DFT results

* BiSbSeTe2, freestanding sheet: PBE+rVV10L theoretical energy gap 0.7 eV